With vdW-DF2, we obtain for InSbTe3 (space group Cmm2) (remark: doubtful: it includes the strain energy of another functional's geometry) a total-energy difference E − E(ordered Cmc21) of 19.64 meV per atom.